Simulation summary

Calculations on a single interstitial Mo atom in a-Si2N2O (E_F = (E_VBM + E_CBM)/2) with PBEsol on r2SCAN geometries (remark: not checked against measurements; a learned potential made the glass; no lower charge was tried; the guest binds to a flaw of the glass in some cells; this method may prefer other sites) yield a stable charge state q of 0.00 e.
Calculations on the O-site N dopant in amorphous InGaZnO (In/Ga/Zn = 3/1/2) (O site, original bond lengths Zn–O 1.93 Å, In–O 2.17 Å, Zn–O 2.22 Å, In–O 2.26 Å, E_F at the CBM, referenced to ½N2 and ½O2) with r²SCAN (remark: a learned potential made the glass; not checked against measurements, and a related check on crystals missed; one site in one model) yield a ΔE_f (charge +1) of 5.18 eV and a ΔE_f (charge -1) of 4.59 eV.
Calculations on the band of the bend of SiH bonded to three Si (2 modes per cell) at the reacting site after the step H2O(g) → OH* + H* (at the two atoms of one dimer (bare Si and bare Si)) on clean 2×1-reconstructed Si(001) surface (cell covering 2.4 square nanometres) with GGA-PBEsol (remark: not checked against measurements; the product may have lower forms; rough, from few k-points) yield a total in-plane IR intensity per cell (both components added) of 790 km/mol.
With r2SCAN+rVV10//rev-vdW-DF2, we obtain for Al(acac)Cl2 on the Al/Ir-terminated IrAl(110) surface (acac: acetylacetonate) (remark: the same calculation in rev-vdW-DF2 missed its lab check; some starts fell apart, so it may be short-lived) an E_ads (negative if bound) of -2.15 eV and an energy of formation from Al(s), CH4(g), H2O(g), HCl(g) and H2(g) of -0.59 eV.
With scalar-relativistic LDA, we obtain for an isolated Fe⁰–Zr⁰ atom pair (energies in the center-of-mass system, classical scattering by the repulsive branch of the lowest state identified) (remark: not checked against measurements) a momentum transfer cross-section σ_mt at a collision energy of 100 eV of 3.44 Å², a momentum transfer cross-section σ_mt at a collision energy of 300 eV of 2.29 Å², a momentum transfer cross-section σ_mt at a collision energy of 1000 eV of 1.34 Å² and a momentum transfer cross-section σ_mt at a collision energy of 3000 eV of 0.696 Å².
With r²SCAN, we obtain for a Ga atom (bonded to 4 O; 3.87 Å from the defect) (the higher in shift of 2 such) at an O vacancy holding one H (charge +1; as H on metal; the missing O was bonded to 2 In and 1 Zn; nearest metals Zn at 1.8 Å, In at 2.1 Å, In at 2.1 Å, Ga at 3.3 Å and Zn at 3.5 Å) in amorphous InGaZnO4 (cooled at 3 K/ps) (remark: not checked against measurements; a learned potential made the glass; without the cell's charged background, about 0.2 eV higher per unit of positive charge; with the core hole its sign may differ) an initial-state Ga 1s core-level shift (CLS) from the mean Ga binding energy in the defect-free film of 0.38 eV and a change in the atom's initial-state Ga 1s binding energy on introducing the defect of 0.15 eV.
Calculations on the reaction O-H* + SiMe(NMe2)3 → O-SiMe(NMe2)2* + HNMe2 (SiMe(NMe2)3 = tris(dimethylamino)(methyl)silane) on a-Al2O3 with a surface OH coverage of 7.2 per nm² (cell footprint 1.11 nm²) with HSE06-D3(BJ)//r2SCAN+rVV10 (remark: r2SCAN+rVV10 missed its lab check on barriers; a higher saddle may lie on the way; one patch of a glass that a learned potential made; the slab has a lower form) yield a transition-state energy relative to the adsorbed state of 0.82 eV and a saddle-point energy relative to the isolated reactants of -0.28 eV.
With HSE06 on r2SCAN geometries, we obtain for a Ga atom (bonded to 5 O; 3.63 Å from the defect) at an O vacancy holding one H (charge -1; as H on metal; the missing O was bonded to 1 In, 1 Ga and 1 Zn; nearest metals Zn at 1.5 Å, Ga at 1.6 Å, In at 2.4 Å, Ga at 3.1 Å and Zn at 3.3 Å) in amorphous oxide with a metal composition of In:Ga:Zn = 1:3:2 (remark: such values missed their lab check; a learned potential made the glass; the structure isn't a minimum in HSE06; metals trap two of the electrons, and in HSE06 such forms are almost never as stable as charge +1) a NQCC C_Q for Ga-71 of -24.3 MHz.
With LC-ωPBE-D3(BJ)/SMD//B3LYP-D4, we obtain for the aqueous-phase oxidation of SiH2(OH)-Ge(SiH3)3 (a cluster representing SiGe) at the Si-Ge bond by the HO2⁻ ion (extra explicit H2O: 3, etchant: 1 mol/L, reaction type: multistep oxidation) (remark: this method missed its lab check; the change with temperature is unreliable; ωB97M-V's barriers for Ge and SiGe are far above those from measured etch rates) a lg(k/s⁻¹) per bond from Eyring theory at 80 °C and c(etchant) = 1 mol/L of 5.8.
With ωB97X-D3(BJ), we obtain for gaseous MoCl4(NCMe)2⁺ (doublet, cation of: bis(acetonitrile)tetrachloromolybdenum) a Hirshfeld charge q(Mo) of 0.71 e, a Hirshfeld atomic charge of each Cl of -0.07 e, a Hirshfeld charge on each acetonitrile ligand of 0.29 e, a Hirshfeld atomic spin population of molybdenum of 0.77, a lowest spin population on an individual chlorine atom from Hirshfeld analysis of -0.01 and a max. Hirshfeld spin on any one Cl atom of 0.10.
With r²SCAN, we obtain for a Zn atom (neighbours O at 1.87, 1.96, 2.01 and 2.07 Å; nearest metal Ga at 2.76 Å; 3.25 Å from the defect) at interstitial H (charge 0; as H on metal; nearest metals Zn at 1.8 Å, Zn at 1.9 Å, Zn at 3.0 Å, Ga at 3.2 Å and Zn at 3.3 Å) in a-GaZnO (Ga:Zn = 1:1) (remark: a learned potential made the glass; the structure isn't a minimum in HSE06; the isotropic part lacks core polarization; this form is never the stable one in HSE06) a contact hyperfine coupling to the Zn-67 nucleus of -4.5 MHz, a ⁶⁷Zn hyperfine principal value (smallest in magnitude) of -3.3 MHz, a principal value of A(⁶⁷Zn) with the second-largest magnitude of -4.4 MHz and a largest-magnitude principal value of the ⁶⁷Zn hyperfine tensor of -5.8 MHz.
With r2SCAN+rVV10//rev-vdW-DF2, we obtain for the decomposition of adsorbed Si2H6 to adsorbed SiH3SiH2 and adsorbed H on silicon-terminated C54 TiSi2(111) with 8.8 preadsorbed bromine atoms per square nanometer (1.36 nm² of surface per periodic cell) (remark: the same calculation in rev-vdW-DF2 missed its lab check on clean surfaces' barriers; the surface itself rearranges; the layer rearranges into a higher form than its reference, and a lower one may exist; an adsorbed state may be short-lived; the layer has a lower arrangement that the search missed; the search may have missed a lower arrangement of the layer; may include a further rebuilding of the surface; the layer is metastable) an activation barrier for the back reaction starting from separately adsorbed products of 1.33 eV.
Calculations on the gas-phase reaction e + TaI5 → TaI4 + I⁺ + 2e with CCSD(T)//ωB97X-D3(BJ) (remark: not checked against measurements; includes a large, rough spin-orbit shift) yield an E_th (thermochemical, 0 K) of 12.07 eV.
Calculations on gaseous GeMe (name: methylgermanium) with PBE0-D3(BJ)//ωB97X-D3(BJ) (remark: not checked against measurements) yield a vertical ionisation energy (VIE) of 7.08 eV, an AIE of 7.02 eV, a vertical electron affinity of 0.79 eV, an adiabatic electron affinity (EA_a) of 0.85 eV and an anion vertical electron detachment energy (VEDE) of 0.90 eV.
Calculations on gaseous AlBrI (name: bromoiodoaluminium) with ωB97X-D3(BJ) yield a ZPE of 0.054 eV.
With RPBE, we obtain for the (112)[1-10] symmetric tilt GB of C11b MoSi2 with an interstitial F solute (1 solute atom per 0.82 nm²) (remark: not checked against measurements) a segregation energy of the most favorable segregation site, with respect to an interstitial site in bulk MoSi2 (negative for binding) of -3.17 eV.
Calculations on a Cl atom (in Cl3Si; bonded to Si; one of 2 alike) of reacted Si2Cl6 (split into Cl2Si (on Ir and O), Cl3OSi (with O from the slab, on Ir) and Cl (on Ir)) on p(2×2)-O/Ir(111) (0.25 ML, fcc hollow) (coverage 0.98 × 10¹⁴ cm⁻²) with r2SCAN ΔSCF on r2SCAN+rVV10 geometries (remark: not checked against measurements; other products may be lower; a charge-transfer final state, so the main line may lie higher) yield a Cl 2p3/2 binding energy plus the adsorbate-free surface's work function minus the 2p3/2 binding energy of Cl bonded to Si in gaseous Si2Cl6 of -0.73 eV and a final-state contribution to the Cl 2p3/2 core-level shift relative to Cl bonded to Si in gas-phase Si2Cl6, with the work function of the adsorbate-free surface added of -1.14 eV.
Calculations on BaZrO3 (perovskite) ((001) film, 0% epitaxial strain, C2/m structure) with LDA (remark: not checked against measurements; its symmetry isn't settled) yield an E(strained) − E(stress-free) of 0.7 meV per formula unit and a mean biaxial stress (negative if compressive) of 0.5 GPa.
With PBE0-D3(BJ)//ωB97X-D3(BJ), we obtain for the gas-phase dissociative ionization e⁻ + LaCl3(SMe2) → LaCl2(SMe2)⁺ + Cl + 2 e⁻ (remark: not checked against measurements) an E_th (thermochemical, 0 K) of 10.56 eV.
Calculations on interstitial B in alpha-quartz SiO2 [P3221] (in the lowest form on its migration path) with HSE (remark: a rival form or path lies close; not checked against measurements) yield a relaxation volume ΔV_rel of the +3 charge state, Fermi energy at the valence band edge of -12.1 Å3 and a relaxation volume ΔV_rel of the +3 charge state, Fermi energy at the conduction band edge of 38.4 Å3.
With RPBE//r2SCAN+rVV10, we obtain for the reaction GeH2(g) + H* → GeH3* (insertion in a surface bond) at a surface Ge atom on H-terminated Ge(001)-(2×1) (cell cross-section 2.56 nm² parallel to the surface) (remark: not checked against measurements) a precursor-state adsorption energy before reaction (negative = bound) of -0.43 eV and an E(product) − E(separated reactants) of -1.81 eV.
Calculations on an unsupported 8-cation-layer HfO2 (110) slab cleaved from the monoclinic P21/c phase (3 HF(ads) per side per cell, cell area 38 Å²) with LDA on r2SCAN+rVV10 geometries (remark: not checked against measurements) yield a γ_surf (mean of both faces, relative to the crystal and free HF at 0 K) of -1.1 J/m^2, an E_form from bulk monoclinic P21/c and free molecular HF at 0 K of -328.7 meV per cation and an adsorption energy per HF relative to the bare film (negative if favorable) of -2.231 eV.
Calculations on the reaction Mo(C6H6)2 → Mo(C6H6)* + C6H6 on AlN(0001) slab in which three of every four top aluminum atoms carry NH2 and the fourth carries NH3 (cell footprint 1.00 nm²) with optB88-vdW//r2SCAN+rVV10 (remark: r2SCAN+rVV10 missed its lab check on barriers; a lower path may exist; a structure isn't fully relaxed; from a constrained structure, not a true saddle; the polar slab has an unscreened field) yield a saddle-point energy relative to the isolated reactants of 1.12 eV.
Calculations on the second intermediate in the aqueous cleavage of the In-P bond of In(OH)2(H2O)-PH2 (a cluster model of InP) by acetic acid (3 further explicit waters, etchant at 1 mol/L, a path on which the metal first binds the new group; at this point: with the bond whole and a new group other than water on the metal) with ωB97M-V/SMD//B3LYP-D4 yield an In-P WBO (bond to leaving group) of 0.47, an IAO atomic charge at the In centre of 1.44 e and an IAO-derived partial atomic charge on the P being displaced of 0.21 e.